Calculated properties

SnTiSr2O6 (I4/m, No. 87), ε_[100] = -0.8%, uniaxial; MACE-MPA-0 (machine-learned potential); lowest zone-center optical phonon frequency (negative if imaginary): -42.52 1/cm